crystal	method	remark	n-SBH [eV]	p-SBH [eV]
cubic titanium nitride (100)/rhombohedral lithium niobate (11-20) stack	r2SCAN+rVV10 with HSE06 band edges	this method failed a lab check: a barrier's change between two metals on one substrate	0.779	4.26